{"formula": "NiSi2", "sg": "Pnnm", "xc": "r2SCAN", "compression modulus [GPa]": 148}
{"formula": "antifluorite Na2S", "sg": "Fm-3m", "xc": "r2SCAN", "compression modulus [GPa]": 31, "expt.": "bulk modulus 49.4 GPa (antifluorite)"}
{"formula": "Hf2CO2", "sg": "P-3m1", "xc": "r2SCAN", "compression modulus [GPa]": 243}
{"formula": "ScAl3SiC4", "sg": "P3m1, no. 156", "xc": "r2SCAN", "compression modulus [GPa]": 181}